Computed values

| formula | space group | theory | ⟨dNN⟩ (Hf site, 12-fold coordination) [Å] |
|---|---|---|---|
| TaHf3Si3Ge | #6 | GGA-PBEsol | 2.978 |